Computed values

| Compound | Symmetry | Functional | Remark | Result |
|---|---|---|---|---|
| Na1 Nb1 Te2 | P-6m2, No. 187 | r²SCAN+rVV10 with independent particles and G0W0's gap | on G0W0's gap | photovoltaic efficiency limit for an absorber thickness of 500 nm 14.5 %; linear absorption coefficient at a wavelength of 1064 nm 2.84 per μm |
| In1 La1 O2 | R-3m, No. 166 | an independent-particle absorption spectrum (r²SCAN, shifted to G0W0's gap) | on G0W0's gap | photovoltaic efficiency limit for an absorber thickness of 500 nm 15.3 %; linear absorption coefficient at a wavelength of 315 nm 24.86 per μm; 315 nm birefringence 1.401; refractive index at a wavelength of 315 nm 2.60 |
| magnesium silicide | Fm-3m, No. 225 | r²SCAN with independent particles and G0W0's gap | on G0W0's gap | photovoltaic efficiency limit for an absorber thickness of 500 nm 1.7 %; linear absorption coefficient at a wavelength of 1064 nm 0.00 per μm |
| As1 Na1 Te2 | R-3m, No. 166 | r²SCAN+rVV10 with independent particles and G0W0's gap | on G0W0's gap | photovoltaic efficiency limit for an absorber thickness of 500 nm 23.9 %; linear absorption coefficient at a wavelength of 1064 nm 0.00 per μm |